Formula	Space group	Functional	Remark	Mixing enthalpy with respect to Pnma HfSi and Pnma HfGe [meV atom⁻¹]
ordered HfSi$_{0.25}$Ge$_{0.75}$	Pm	SCAN	doubtful: it includes the strain energy of another functional's geometry	5.196